Computed values

Ir3Ta [R-3m, no. 166] | DFT-r2SCAN | electronic DOS in a window of about ±0.4 eV centered on the Fermi energy 0.365 states/eV per atom | G_VRH 210.6 GPa | E_VRH 526.3 GPa | relative total energy (Pm-3m phase taken as zero) 7.04 meV atom⁻¹ | Hill-averaged Poisson ratio 0.249 | isotropic aggregate VP 5.451 km s⁻¹
GaMg [C2/m, no. 12] | DFT-r2SCAN | electronic DOS in a window of about ±0.2 eV centered on the Fermi energy 0.341 states/eV per atom | mean carrier speed at the Fermi energy 11.28 10⁵ m/s
Zr5SSe9 [P3m1, no. 156], 4.5 GPa | HSE06+D3 | average volume per atom 22.7 Å^3/atom
C10H15N3S8 [P1, no. 1] | DFT (LDA) | effective mass of electrons 3.21 m0